bare GaN(10-10), Cl atom (bonded to Si; Cl-Si 2.03 Å) of intact adsorbed Si2Cl6, coverage 1.01 per nm²
functional: r²SCAN+rVV10
remark: partly dissociated, with a bond stretched by over 18%; at best metastable, as a reacted form is lower
height above the topmost non-hydrogen atom of the adsorbate-free surface: 4.9 angstrom

bare NiSi(010), in the setting Pnma, whose b is the shortest axis, Cl atom (in Cl3Nb; bonded to Nb, and to Si of the surface; Cl-Nb 2.54 Å, Cl-surface Si 2.28 Å) of reacted NbCl5 (split into Cl3Nb (on Ni and Si), Cl (on Si) and Cl (on Ni and Si)), coverage 0.89 per nm²
functional: r²SCAN+rVV10
remark: the thin slab distorts; the surface is metastable, as it has a lower form; other products may be lower
height above the topmost non-hydrogen atom of the adsorbate-free surface: 2.2 angstrom

hydroxylated m-HfO2(-111) slab with 2.3 singly coordinated and 2.3 bridge-bonded OH groups per nm² of surface, Cl atom (bonded to Sn, and to Hf of the surface; Cl-Sn 2.57 Å, Cl-surface Hf 2.64 Å) of intact adsorbed SnCl4, coverage 0.76 per nm²
functional: r²SCAN+rVV10
remark: a bond of the surface opens
height above the topmost non-hydrogen atom of the adsorbate-free surface: 1.0 angstrom

hydroxylated α-Al2O3(0001) (15.3 bridging OH/nm²), Si atom (in ClHSi; bonded to H and Cl, and to 2 O of the surface) of the adsorbed product of the step O-H* + O-SiHCl2* → (O)2SiHCl* + HCl (earlier: SiHCl3 binds at O-H and loses Cl as HCl), coverage 0.73 per nm²
functional: r²SCAN+rVV10
remark: the product may have lower forms
height above the topmost non-hydrogen atom of the adsorbate-free surface: 0.9 angstrom

clean Cu(111) surface, O atom (bonded to C; O-C 1.16 Å; one of 3 alike) of intact adsorbed Ni(CO)4, coverage 1.14 per nm²
functional: r²SCAN+rVV10
height above the topmost non-hydrogen atom of the adsorbate-free surface: 2.8 angstrom

Si0.5Ge0.5(100)-(2×1) slab whose dimer atoms each carry one Cl, Cl atom (bonded to Si of the surface; Cl-surface Si 2.06 Å) of reacted Cl2 (split into 2 × Cl (on Si)), coverage 0.82 per nm²
functional: r²SCAN+rVV10
remark: one random arrangement of the alloy; other products may be lower
height above the topmost non-hydrogen atom of the adsorbate-free surface: 0.1 angstrom

bare hexagonal La2O3(0001), F atom (bonded to 3 La of the surface; F-surface La 2.36 to 2.98 Å) of reacted XeF2 (split into Xe (on La) and 2 × F (on La)), coverage 0.83 per nm²
functional: r²SCAN+rVV10
remark: other products may be lower
height above the topmost non-hydrogen atom of the adsorbate-free surface: 1.0 angstrom

clean Al(111) surface, Cl atom (bonded to Ta, and to Al of the surface; Cl-Ta 2.50 Å, Cl-surface Al 2.32 Å; one of 2 alike) of intact adsorbed TaCl5, coverage 0.91 per nm²
functional: r²SCAN+rVV10
height above the topmost non-hydrogen atom of the adsorbate-free surface: 2.7 angstrom